Formula  Symmetry  System  Method  Onset of strong absorption (10 per μm) [eV]  Reflectance at 589 nm [%]  Refractive index at 589 nm  Extinction coefficient at 589 nm  Refractive index at 193 nm  Extinction coefficient at 193 nm
Cd2 Cs2 La1 S6 Sc1  C2/m  superlattice period 1 + 1  TPSS  2.914  19.36  2.571  0.000  1.993  1.493
CeZrS4  P4/mmm  1 + 1 superlattice  HSE06  2.116  40.24  4.425  0.431  1.906  1.823
Ga2 S1 Se2  I41md  -  MN12-L  3.566  19.89  2.609  0.023  2.168  2.132
Ga2 Se2 Te1  I41md  -  HSE06  3.390  20.48  2.653  0.000  2.299  2.083
Ba2CPNI2  Cm  -  PBEsol  2.755  18.32  2.496  0.000  1.882  1.434
Ge1 O4 Ti1  Cmmm  superlattice period 1 + 1  SCAN  3.651  18.02  2.475  0.006  2.321  0.904
Cs3 Rb3 Se5 Te1  P31m  superlattice period 1 + 1  LDA  2.156  24.02  2.860  0.396  1.343  0.823
K2ScInO4  P-3m1  1 + 1 superlattice  mBJ  5.660  7.999  1.789  0.000  1.964  0.476